Within Boltzmann equation in r2SCAN, with Pd's mass set to 54.9, PdGe₂O₆ (P4₂/mnm, no. 136) (temperature: 300, grain: 20, mass of: Pd, mass: 54.9) is found to have a mean LTC at 300 K and 20 nm grain size from BTE calculations with the r2SCAN meta-GGA after changing one element's atomic mass of 9.29 W/m·K.

ordered Ga₀.₅Al₁.₅O₃ (R3, no. 146) (temperature: 300, grain: 20, mass of: Ga, mass: 27.0) was studied in Boltzmann equation in r2SCAN, with Ga's mass set to 27, where its mean LTC at 300 K and 20 nm grain size from BTE calculations with the r2SCAN meta-GGA after changing one element's atomic mass equals 9.82 W/m·K.